Simulation summary

r²SCAN gives Zr2VPt9 (P4/mmm) a site moments (V) of 1.78 μB. r²SCAN predicts that the Hf-Co-Rh compound HfCo₄Rh (F-43m) has a site moments (Hf) of -0.31 μB, a site moments (Co) of 1.85 μB and a site moments (Rh) of 0.71 μB. r²SCAN+rVV10 predicts that Na2Sc2PaSe6 (C2/m) has a site moments (Pa) of 0.94 μB. r²SCAN gives CmAg5 (F-43m) a site moments (Cm) of 7.00 μB. r²SCAN predicts that the Co-Ni compound Co₅Ni (Cm) has a site moments (Ni) of 0.81 μB. r²SCAN+U gives AgNi₂TeO₆ (P1) a site moments (Ag) of 0.42 μB. r²SCAN+rVV10 predicts that RbCuPuTeSe₂ (P2₁/m) has a site moments (Cu) of -0.05 μB, a site moments (Pu) of 4.44 μB and a site moments (Te) of -0.05 μB. r²SCAN+U predicts that the magnesium indium chromium fluoride MgIn₂CrF₆ (I4/mmm) has a site moments (Cr) of 3.14 μB. r²SCAN+U gives the cesium potassium cerium fluoride Cs₂KCeF₆ (Fm-3m) a site moments (Ce) of 0.93 μB. r²SCAN+U gives the cobalt manganese oxide CoMn₂O₄ (P4₁) a site moments (Co) of -2.57 μB. r²SCAN predicts that Gd3Ir (Pnma) has a site moments (Ir) of -0.14 μB. r²SCAN+U gives the chromium rhodium tin oxide CrRhSnO₆ (P4₂nm) a site moments (Cr) of 2.05 μB and a site moments (Rh) of -0.61 μB.